formula & symmetry & system & method & remark & result \\
\hline
La4YGa5 (101) surface & P4/mmm & 3.6 Å film & HSE12s & - & work function 3.1 eV \\
MoOCl4 (molybdenum oxytetrachloride) & I4 & F at the O position, 1 in 4 & HSE06+D3(BJ) & doubtful: it includes the strain energy of another functional's geometry & energy of substitution -0.1 eV \\
PtTe & R-3m & - & DFT (r2SCAN) & - & density of states within about 0.4 eV of the Fermi energy 0.433 states/eV per atom \\
Cs3H2Br & P-3m1 & neutral interstitial H, 24-atom cell, from the pure elements & MS0 & doubtful: it includes the strain energy of another functional's geometry & formation energy E_f 1.0 eV \\
SrSnS3 (11-20) surface & R-3 & 13.6 Å film & MS0 & - & calculated minimum direct energy gap 1.860 eV \\
cryolite-type sodium hexafluoroscandate & - & Cl at the F position (site 1 of 3), 1 in 24 & hybrid DFT (HSE06) & - & energy of substitution 2.6 eV \\
Hf2CoCuGe2 (11-20) surface & P3m1 & 4.1 Å film & DFT-PBEsol & - & density of states within about 0.2 eV of the Fermi energy 0.554 states/eV per atom \\
KFeMo2O8 & P-3 & neutral Mo vacancy, 36-atom cell & DFT (r2SCAN) & - & highest spin moment of any atom 4.023 Bohr magnetons \\
Ga6PAs5 & R3 & neutral antisite P on the As sublattice (site 1 of 3), 24-atom cell & DFT (r2SCAN) & - & mean radial displacement of the defect's first coordination shell (positive outward) -0.063 Å; maximum host-atom displacement Δr_max 0.063 Å \\
Ni2CoRu3Si4 & P2/m & - & DFT (r2SCAN) & - & enthalpy of formation -0.3 eV/atom \\
HfZrGe2 & Pmc2_1 & As at the Ge position (next to 2 Ge, 4 Hf and 3 Zr), 1 in 16 & DFT-PBEsol & - & energy of substitution 0.0 eV \\
ScHfZnIn & P4mm & (110) surface, 4.5 Å film & DFT (r2SCAN) & - & E_surf 1.4 J/m² \\
Pd2CoCuO4 & P2/m & - & DFT (r2SCAN) & - & density of states within about 0.4 eV of the Fermi energy 0.344 states/eV per atom; spin polarization near the Fermi level -38.77 %; highest spin moment of any atom 0.803 Bohr magnetons \\
TiRuRhIn & F-43m & (110) surface, 8.8 Å film & DFT (r2SCAN) & - & density of states within about 0.2 eV of the Fermi energy 0.533 states/eV per atom \\
Sc4CSe3 & I4/mmm & - & BEEF-vdW & - & enthalpy of formation -1.3 eV/atom \\
MgGaAs & C2 & - & r²SCAN+D3(BJ)-ATM+SOC & doubtful: it includes the strain energy of another functional's geometry & enthalpy of formation -0.4 eV/atom \\
RaAg2SnSe4 & I222 & (100) surface, 10.5 Å film & hybrid DFT (HSE06) & doubtful: the cells may differ in a second way, such as a distortion that only some of them made, so their differences needn't come from the stated change & E_surf 0.3 J/m² \\
Sc3Rh2Ag & P4/mmm & (110) surface, 9.0 Å film & r²SCAN+D3(BJ)-ATM & - & work function 3.8 eV \\
Sn2Si4CGe5 & R3 & - & DFT-PBEsol & - & elastic stiffness coefficient c33 172.2 GPa; elastic stiffness coefficient c44 37.47 GPa; VRH Poisson's ratio 0.266; Vickers hardness (empirical model) 6.350 GPa \\
Zn6S5Se & Cm & - & hybrid DFT (HSE06) & - & calculated max. energy gap near E_F 2.679 eV; calculated occupied-unoccupied gap 2.679 eV \\
Sc2S3 (scandium(III) sulfide) & Fddd & Sb at the S position (site 2 of 2), 1 in 24 & TM & doubtful: it includes the strain energy of another functional's geometry & energy of substitution 3.7 eV \\
NbVCu2Ge4 & P4mm & neutral Cu vacancy, 32-atom cell & DFT (r2SCAN) & - & mean radial displacement of the defect's first coordination shell (positive outward) -0.058 Å; maximum host-atom displacement Δr_max 0.135 Å \\
PtTaNbS4Se2 & Cm & - & rVV10 & - & atomic volume 21 A^3/atom \\
Ba2Nb2O7 & P2_1 & Cs at the Ba position (12-fold site), 1 in 8 & vdW-DF-cx & - & calculated max. energy gap near E_F 2.997 eV; calculated occupied-unoccupied gap 0.000 eV \\